DFT results

triclinic AgBi₆O₄(AsO₄)₄ in P1̄, No. 2 by r²SCAN -> N_V (300 K) 4.4e+20 cm^-3, splitting between the top valence band and the next same-spin band 0.26 eV, magnitude of the VBM offset between spin channels 0.27 eV
triclinic MgIn₂VO₆ in P1, No. 1 by r2SCAN+U -> N_V (300 K) 2.7e+20 cm^-3, splitting between the top valence band and the next same-spin band 1.43 eV, magnitude of the VBM offset between spin channels 1.36 eV
orthorhombic Ca₂CuF₆ in Cmce, No. 64 by r²SCAN -> N_V (300 K) 1.2e+21 cm^-3, splitting between the top valence band and the next same-spin band 0.00 eV, magnitude of the VBM offset between spin channels 0.24 eV
rhombohedral SrNiTi(PO₄)₃ in R3, No. 146 by r2SCAN+U -> N_V (300 K) 4e+20 cm^-3, splitting between the top valence band and the next same-spin band 0.00 eV, magnitude of the VBM offset between spin channels 0.21 eV
Gd3YAl4O12 in Pm by r²SCAN -> N_V (300 K) 3e+20 cm^-3, splitting between the top valence band and the next same-spin band 0.00 eV, magnitude of the VBM offset between spin channels 0.01 eV
monoclinic C₈H₁₄CuN₄O₆ in P2₁, No. 4 by r2SCAN+rVV10 -> N_V (300 K) 6.1e+20 cm^-3, splitting between the top valence band and the next same-spin band 0.00 eV, magnitude of the VBM offset between spin channels 0.43 eV
trigonal TlCrVCl₆ in P3̄1c, No. 163 by r2SCAN+U+rVV10 -> N_V (300 K) 3.2e+20 cm^-3, splitting between the top valence band and the next same-spin band 0.00 eV, magnitude of the VBM offset between spin channels 1.54 eV
orthorhombic K₂VBr₂F₄ in Fmmm, No. 69 by r2SCAN+U -> N_V (300 K) 2.3e+20 cm^-3, splitting between the top valence band and the next same-spin band 0.62 eV, magnitude of the VBM offset between spin channels 0.72 eV
tetragonal SrMg₃₀CoO₃₂ in P4/mmm, No. 123 by r2SCAN+U -> N_V (300 K) 1.9e+20 cm^-3, splitting between the top valence band and the next same-spin band 0.82 eV, magnitude of the VBM offset between spin channels 0.33 eV
orthorhombic Na₅MnS₄ in Pmmn, No. 59 by r²SCAN -> N_V (300 K) 1e+20 cm^-3, splitting between the top valence band and the next same-spin band 0.00 eV, magnitude of the VBM offset between spin channels 0.94 eV
triclinic Co(AsF₆)₂ in P1̄, No. 2 by r2SCAN+U+rVV10 -> N_V (300 K) 3e+21 cm^-3, splitting between the top valence band and the next same-spin band 0.00 eV
CuFeCr2O7 in P1 by r2SCAN+U -> N_V (300 K) 5.7e+19 cm^-3, splitting between the top valence band and the next same-spin band 0.35 eV, magnitude of the VBM offset between spin channels 0.85 eV
cubic Ra₂MnNpO₆ in Fm3̄m, No. 225 by r2SCAN+U -> N_V (300 K) 1.5e+21 cm^-3, splitting between the top valence band and the next same-spin band 0.00 eV, magnitude of the VBM offset between spin channels 1.12 eV
triclinic C₃₂H₃₆Al₂Cl₂CrN₂S₂ in P1̄, No. 2 by r2SCAN+rVV10 -> N_V (300 K) 4e+20 cm^-3, splitting between the top valence band and the next same-spin band 0.10 eV, magnitude of the VBM offset between spin channels 0.02 eV
monoclinic La₃Ga₅NbO₁₄ in C2, No. 5 by r²SCAN -> N_V (300 K) 9.2e+20 cm^-3
CoMn3(PO4)4 in Pm by r2SCAN+U -> N_V (300 K) 5.3e+19 cm^-3, splitting between the top valence band and the next same-spin band 0.09 eV, magnitude of the VBM offset between spin channels 0.17 eV
trigonal Rb₃NpTi₂O₈ in P3̄m1, No. 164 by r²SCAN -> N_V (300 K) 1.2e+20 cm^-3, splitting between the top valence band and the next same-spin band 0.62 eV, magnitude of the VBM offset between spin channels 1.65 eV
Ba3Cr2S6 in R-3c by r²SCAN -> N_V (300 K) 7.1e+19 cm^-3, splitting between the top valence band and the next same-spin band 0.00 eV, magnitude of the VBM offset between spin channels 0.49 eV
rhombohedral BaSr₂Np₃N₈ in R3m, No. 160 by r²SCAN -> N_V (300 K) 1.1e+21 cm^-3, splitting between the top valence band and the next same-spin band 0.01 eV, magnitude of the VBM offset between spin channels 0.05 eV
Cs2InCmI6 in Fm-3m by r2SCAN+rVV10 -> N_V (300 K) 1e+19 cm^-3, splitting between the top valence band and the next same-spin band 1.41 eV, magnitude of the VBM offset between spin channels 0.14 eV
rhombohedral Li₄Sc₃NpTe₈ in R3̄m, No. 166 by r2SCAN+rVV10 -> N_V (300 K) 3.6e+19 cm^-3, splitting between the top valence band and the next same-spin band 0.00 eV, magnitude of the VBM offset between spin channels 0.64 eV
monoclinic Ca₂Cu₂US₅ in C2/m, No. 12 by r²SCAN -> N_V (300 K) 2.8e+20 cm^-3, splitting between the top valence band and the next same-spin band 0.07 eV, magnitude of the VBM offset between spin channels 0.42 eV
Li2CrV3O8 in C2/c by r2SCAN+U -> N_V (300 K) 2.3e+20 cm^-3, splitting between the top valence band and the next same-spin band 0.04 eV, magnitude of the VBM offset between spin channels 0.89 eV
rhombohedral Fe(H₂PO₂)₃ in R3̄, No. 148 by r2SCAN+rVV10 -> N_V (300 K) 5.4e+20 cm^-3, splitting between the top valence band and the next same-spin band 0.00 eV, magnitude of the VBM offset between spin channels 0.03 eV